Q: What does rMS-RPBEl give for In5 N3 P2 (space group R-3m, no. 166)?
A: The density of states N(E) averaged over approximately EF ± 0.2 eV is 0.227 states/eV per atom.

Task: estimate the PBEsol result for P1 Sc1 Se3 (space group P21/m, no. 11).
Answer: vt (polycrystal) 1.943 km/s and Debye temperature derived from elastic moduli 229.5 K